Calculated properties

[r²SCAN+rVV10] Sr2NI(0001) (R-3m) with an InN(10-10) (P63mc) overlayer: work of separation = 0.322 J/m², shortest distance across = 3.17 Å, interface dipole = 0.761 eV
[r²SCAN+rVV10] InAs(110) (F-43m) with a Zn2SnO4(010) (Imma) [spinel (110)] overlayer: work of separation = 1.55 J/m², shortest distance across = 2.11 Å, interface dipole = -0.0562 eV